We ran MS0 on ScInCl4Br2 [C2] and found that its average electron effective mass is 1.21 m0.

When Cr2CoAl3 [P4/mmm, tetragonal] is calculated with HISS (remark: not the ground state; doubtful: it relaxed to a cell whose proportions differ from the given one's by over 8%), the net magnetization is 1.42 μB/atom.

We ran PET-OMat-S+D3(BJ) (machine-learned potential) on Na2LiAg3C6 [R32] and found that its enthalpy of formation is 0.47 eV atom⁻¹.

We ran r2SCAN on CaGe2Te3 [Immm, orthorhombic] and found that its enthalpy of formation is -0.59 eV atom⁻¹.

When MnRh2Al3 [P4/mmm, tetragonal] ((001) plane strained biaxially by -0.75%) is calculated with PBEsol+DMFT, the highest long-lived on-site d-electron moment in the paramagnetic (PM) phase is 2.452 μ_B and the largest instantaneous d-shell magnetic moment is 2.886 μ_B.

We ran MACE-MPA-0 (machine-learned potential) on MoRh2Cu [I4/mmm, tetragonal] and found that its lowest zone-centre optic mode frequency (negative when imaginary) is 140.7 1/cm.

We ran LDA on LiInF4 [Cmmm, orthorhombic] (cell parameters taken from LiGaF4) and found that its calculated direct band gap is 4.860 eV.

We ran OFR2 on CaMgZnAl [F-43m] (at 6 GPa) and found that its volume per atom is 18.6 Å^3/atom.

When KScS2 [R-3m, rhombohedral] is calculated with SOGGA, the lowest zone-centre optic mode frequency (negative when imaginary) is 119.4 1/cm.

When Sc2HfCu [P4/mmm, tetragonal] (uniaxially strained by -0.5% along [001]) is calculated with LDA, the volume per atom is 18.5 Å^3/atom.

We ran r2SCAN on MgNiGa [I4mm] and found that its density of electronic states g(E) within roughly 0.2 eV on either side of the Fermi level is 0.361 states/eV per atom, its avg. Fermi velocity v_F is 6.132 10⁵ m/s, its Voigt–Reuss–Hill shear modulus is 48.62 GPa, its polycrystalline Young's modulus (Hill) is 123.7 GPa, its elastic stiffness constant C11 is 133.8 GPa and its elastic stiffness constant C12 is 91.94 GPa.

We ran MACE-MPA-0 (machine-learned potential) on Ag3AlGa2O6 [C2/m, monoclinic] and found that its Voigt–Reuss–Hill shear modulus is 59.62 GPa, its polycrystalline Young's modulus (Hill) is 157.2 GPa, its ω_max(Γ) of the simulation cell is 619.9 1/cm, its mixing energy relative to AgAlO2 and AgGaO2 in the R-3m structure is 2.963 meV per atom, its polycrystalline Poisson's ratio ν (Hill average) is 0.318 and its polycrystalline P-wave velocity is 5.796 km s⁻¹.

When antiperovskite Sr3PbO [Pm-3m, cubic] ((110) plane strained biaxially by -2%) is calculated with PET-OMAD-S (machine-learned potential), the lowest zone-centre optic mode frequency (negative when imaginary) is 68.77 1/cm.

We ran r2SCAN on HfV4W [F-43m] and found that its calculated density is 10.45 g/cm^3, its avg. NN distance r_NN is 2.654 Å, its a-axis length is 7.113 Å and its average nearest-neighbor distance at the 16-coordinate Hf site is 2.981 Å.

When Ti2Au3 [C2/m, monoclinic] is calculated with PBEsol, the density of electronic states g(E) within roughly 0.2 eV on either side of the Fermi level is 1.013 states/eV per atom, the spin polarization near the Fermi level is 30.78 %, the Voigt–Reuss–Hill shear modulus is 53.91 GPa, the polycrystalline Young's modulus (Hill) is 145.7 GPa, the maximum site-projected spin moment is 0.566 μ_B and the polycrystalline Poisson's ratio ν (Hill average) is 0.351.

We ran PBEsol+D3 on Sr2SnGaSi [Pm] and found that its density of electronic states g(E) within roughly 0.2 eV on either side of the Fermi level is 0.458 states/eV per atom.